Calculated properties

Q: What does PBE+D3 give for SiGe₃As₄O₂ in P1, triclinic?
A: The electron band mass is 0.27 m₀.

Q: What does DFT-LDA give for InAlO₃ in Cm, monoclinic?
A: The electron band mass is 0.26 m₀.

Q: What does DFT (PBE) give for B₄P₃N in P4̄3m, cubic?
A: The electron band mass is 0.46 m₀.

Task: estimate the r2SCAN meta-GGA result for Tl₂Ga₂SeTe₃ in Pma2, orthorhombic.
Answer: electron band mass 0.15 m₀

Q: What does DFT (PBEsol) give for ZrSi4GeN8 in I-4?
A: The electron band mass is 0.47 m₀.

Task: estimate the DFT (PBEsol) result for Be₂CdZnTeSe₃ in Cm, monoclinic.
Answer: electron band mass 0.16 m₀

Q: What does BLYP give for PbLa₂O₄ in Cmcm, orthorhombic?
A: The electron band mass is 0.66 m₀.

Task: estimate the PBE+D3(BJ) result for In₂GaSe₃ in P1, triclinic.
Answer: electron band mass 0.08 m₀